DFT results

We ran HSE06//r2SCAN+rVV10 on germanium (100)-(2×1) with a single hydrogen on each dimer atom, after adsorbing 2.3 HF per square nanometre (1.28 nm² surface cell) (remark: a rebuilt layer, which a real surface needn't reach; r2SCAN+rVV10 missed its lab check on level shifts) and found that its E_HOMO of the slab's top half (vs. vacuum level) is -5.56 eV and its CBM of the slab's upper half vs. vacuum is -3.67 eV.